Task: estimate the r2SCAN+rVV10 result for antipolar orthorhombic Pbca Hf₀.₅Zr₀.₅O₂ with cation fractions of 12.5% aluminum and 6.25% molybdenum (stress-free, one quasi-random Hf13Zr13Al4Mo2O64 cell).
Answer: mean Bader charge of Al 2.59 e, mean Bader charge of Hf 2.73 e, mean Bader charge of Zr 2.68 e, mean Bader charge of Mo 2.84 e and mean Bader charge of O -1.35 e

Task: estimate the r2SCAN+rVV10 result for Sb-substituted AlN in the rocksalt structure (Sb cation-site fraction 4.17%) (stress-free, one quasi-random Al46Sb2N48 cell).
Answer: mean Bader charge of Al 2.54 e, mean Bader charge of Sb 1.71 e and mean Bader charge of N -2.50 e

Q: What does r2SCAN+rVV10 give for Be/Ti co-doped rocksalt AlN with 4.17% Be and 4.17% Ti on the cation sites (stress-free, one quasi-random Al44Be2Ti2N48 cell)?
A: The mean Bader charge of Al is 2.54 e, the mean Bader charge of Ti is 2.12 e, the mean Bader charge of Be is 1.75 e and the mean Bader charge of N is -2.49 e.

Q: What does r2SCAN+rVV10 give for (Zn, Ti) co-doped layered hexagonal AlN with 8.33% Zn and 8.33% Ti on the cation sites, layers held flat (clamped to the wurtzite phase's (0001) plane at 0% biaxial strain, one quasi-random Al40Zn4Ti4N48 cell)?
A: The mean Bader charge of Al is 2.52 e, the mean Bader charge of Zn is 1.13 e, the mean Bader charge of Ti is 2.05 e and the mean Bader charge of N is -2.37 e.

Q: What does r2SCAN+rVV10 give for layered hexagonal Al₀.₇₅Sc₀.₂₅N with Zr donors on 6.25% of the cation sublattice and compensating metal-site vacancies on 2.08% of it, flat layers imposed (clamped to the wurtzite phase's (0001) plane at -1% biaxial strain, one quasi-random Al32Sc12Zr3N48 cell)?
A: The mean Bader charge of Al is 2.52 e, the mean Bader charge of Sc is 1.85 e, the mean Bader charge of Zr is 2.30 e and the mean Bader charge of N is -2.28 e.

Task: estimate the r2SCAN+rVV10 result for rock salt AlN with C on 2.08% of the anion sites and O on 2.08% of the anion sites (stress-free, Al48CN46O cell).
Answer: mean Bader charge of Al 2.54 e, mean Bader charge of N -2.55 e, mean Bader charge of C -3.21 e and mean Bader charge of O -1.81 e

Q: What does r2SCAN+rVV10 give for layered hexagonal AlN with Zr donors on 6.25% of the cation sublattice and compensating metal-site vacancies on 2.08% of it, flat layers imposed (clamped to the wurtzite phase's (0001) plane at -1% biaxial strain, one quasi-random Al44Zr3N48 cell)?
A: The mean Bader charge of Al is 2.52 e, the mean Bader charge of Zr is 2.31 e and the mean Bader charge of N is -2.46 e.

Q: What does r2SCAN+rVV10 give for (Mg, Zr) co-doped layered hexagonal Al₀.₇₅Sc₀.₂₅N with 8.33% Mg and 8.33% Zr on the cation sites, layers held flat (stress-free, one quasi-random Al28Sc12Zr4Mg4N48 cell)?
A: The mean Bader charge of Al is 2.51 e, the mean Bader charge of Zr is 2.31 e, the mean Bader charge of Sc is 1.89 e, the mean Bader charge of Mg is 1.70 e and the mean Bader charge of N is -2.27 e.

Q: What does r2SCAN+rVV10 give for Ga/La co-doped rocksalt AlN with 8.33% Ga and 8.33% La on the cation sites (stress-free, one quasi-random Al40Ga4La4N48 cell)?
A: The mean Bader charge of Al is 2.52 e, the mean Bader charge of La is 1.79 e, the mean Bader charge of Ga is 1.69 e and the mean Bader charge of N is -2.39 e.

Task: estimate the r2SCAN+rVV10 result for Zn/Si co-doped rocksalt Al₀.₆₇Sc₀.₃₃N with 8.33% Zn and 8.33% Si on the cation sites (stress-free, one quasi-random Al24Sc16Si4Zn4N48 cell).
Answer: mean Bader charge of Al 2.52 e, mean Bader charge of Sc 1.89 e, mean Bader charge of Zn 1.14 e, mean Bader charge of Si 3.06 e and mean Bader charge of N -2.24 e

Q: What does r2SCAN+rVV10 give for (B, Gd) co-doped layered hexagonal AlN with 4.17% B and 4.17% Gd on the cation sites, layers held flat (stress-free, one quasi-random Al44B2Gd2N48 cell)?
A: The mean Bader charge of Al is 2.52 e, the mean Bader charge of B is 2.21 e, the mean Bader charge of Gd is 1.84 e and the mean Bader charge of N is -2.48 e.

Q: What does r2SCAN+rVV10 give for Al/V co-doped orthorhombic Pbcn HfO₂ with 3.12% Al and 3.12% V on the cation sites (stress-free, one quasi-random Hf30AlVO64 cell)?
A: The mean Bader charge of Al is 2.60 e, the mean Bader charge of Hf is 2.74 e, the mean Bader charge of V is 2.39 e and the mean Bader charge of O is -1.36 e.